Computed values

| formula | space group | case | theory | remark | result |
|---|---|---|---|---|---|
| SiO2/Si0.5Ge0.5(001) strained to Si | - | Ge atom (bonded to 2 Si at 2.41 to 2.58 Å and 2 Ge at 2.45 to 2.46 Å; 4.2 Å from the defect's centre; 7.7 Å into the Si0.5Ge0.5 from the other interface) at interstitial H (charge -1; 7.9 Å into the Si0.5Ge0.5 from the interface) in a stack | PBEsol ΔSCF on HSE06 geometries | atoms' shifts narrowly missed their lab check; one small model of the interface; the alloy is an ordered stand-in | Ge 2p core-level shift relative to the mean binding energy inside defect-free Si0.5Ge0.5 -0.60 eV; Ge 2p initial-state shift with respect to the average binding energy in the interior of the Si0.5Ge0.5 without the defect -0.57 eV; screening part of ΔBE(Ge 2p) vs. avg. BE inside defect-free Si0.5Ge0.5 -0.03 eV |
| diamond-cubic Ge | - | complex formed by a substitutional Ga dopant and a substitutional Si dopant, at the measured lattice, charge -1, atom: Ge with 1 Ga at 2.43 Å and 3 Ge at 2.44 to 2.45 Å, 2.4 Å from the defect | PBEsol ΔSCF on r²SCAN geometries | such values missed their lab check; one k-point can split like atoms by about 0.3 eV | ΔBE(Ge 2p) vs. defect-free bulk -0.47 eV |
| wurtzite GaN | P63mc | Ge on Ga's site next to Sc on Ga's site, charge +1, atom: Ge with 4 N at 1.86 to 1.89 Å, part of the defect | PBEsol ΔSCF on r²SCAN geometries | such values missed their lab check | Ge 2p core-level binding energy shift relative to substitutional Ge on the Ga site in charge state +1 -0.07 eV |